First-principles data

With r²SCAN ΔSCF, we obtain for an O atom (neighbours Ga at 1.94 Å (which has 4 O), Zn at 1.98 Å (4 O), Ga at 1.99 Å (6 O); 2.19 Å from the defect) at an O vacancy (charge 0; the missing O was bonded to 3 Ga; nearest metals Ga at 1.6 Å, Ga at 2.5 Å, Zn at 2.6 Å, Ga at 2.6 Å and Ga at 3.3 Å) in amorphous mixed oxide of indium, gallium and zinc in the atomic proportions 1:3:2 (remark: not checked against measurements; a learned potential made the glass) an O 1s chemical shift in binding energy, referenced to the average of all O sites in the defect-free film of -0.14 eV.
Calculations on an O atom (neighbours Zn at 1.94 Å (which has 3 O), Ga at 1.94 Å (4 O), Ga at 1.97 Å (4 O), Zn at 2.37 Å (4 O); 2.0 Å from the defect) at an O vacancy (charge +2; the missing O was bonded to 2 Ga and 1 Zn; nearest metals Ga at 1.6 Å, Ga at 2.0 Å, Zn at 2.4 Å, Ga at 3.3 Å and Zn at 3.3 Å) in amorphous In-Ga-Zn oxide (In:Ga:Zn = 1:3:6) with LAK ΔSCF on r²SCAN geometries (remark: not checked against measurements; a learned potential made the glass; includes a lasting rearrangement of the glass; without the cell's charged background, about 0.2 eV higher per unit of positive charge) yield an O 1s chemical shift in binding energy, referenced to the average of all O sites in the defect-free film of 1.08 eV.
With PBEsol ΔSCF on r²SCAN+rVV10 geometries, we obtain for an O atom (bonded to H and C, and to Pt of the surface) of intact adsorbed EtOH on pristine Pt(111) (coverage = 0.94/nm2) (remark: not checked against measurements) a core-level O 1s binding-energy shift (relative to O bonded to H and C in gaseous EtOH, after adding the adsorbate-free surface's work function) of -0.75 eV.
Calculations on an O atom (of a hydroxyl; neighbours In at 2.14 Å (which has 5 O), In at 2.20 Å (6 O); H at 1.001 Å; 1.0 Å from the defect) at interstitial H (charge -1; as a hydroxyl; nearest metals Ga at 2.3 Å, In at 2.3 Å, In at 2.6 Å, In at 2.9 Å and Ga at 2.9 Å) in amorphous mixed oxide of indium, gallium and zinc in the atomic proportions 3:2:1 with HSE06 ΔSCF on r²SCAN geometries (remark: a learned potential made the glass; it may ionize in a larger cell; metals trap two of the electrons, and in HSE06 such forms are almost never as stable as charge +1; without the cell's charged background, about 0.2 eV higher per unit of positive charge) yield an O 1s chemical shift in binding energy, referenced to the average of all O sites in the defect-free film of 0.37 eV.